Calculated properties

formula & symmetry & system & theory & remark & result \\
\hline
Ti$_{3}$TaC$_{2}$Si$_{2}$ & #25 & under an applied pressure of 3 GPa & OFR2 & doubtful: the average over energy may be far from the value at the Fermi level itself, and can even change the other way & density of states within about 0.2 eV of the Fermi level 0.520 states/eV per atom \\
Cu$_{3}$Pt & #25 & - & LDA+SOC & - & density of states within about 0.2 eV of the Fermi level 0.375 states/eV per atom; mean Fermi velocity 5.565 10⁵ m/s \\